| formula | system | method | remark | minimum Ru-Mo distance from the solute [Å] | minimum Ru-Ta distance from the solute [Å] | Bader charge on the Ru solute atom [e] | atomic volume of the Ru solute (Voronoi) [Å³] |
|---|---|---|---|---|---|---|---|
| Ru at the coincidence interface of Mo(110) with Ta-terminated WC-type TaN(0001) | most stable site, one solute atom per 1.05 nm², matched at 15:14 surface cells, rotated by 0.4°, TaN strained by 1.4% and -0.7% | r2SCAN | an idealized interface, with no sites tried inside the TaN | 2.68 | 2.77 | -0.99 | 16.2 |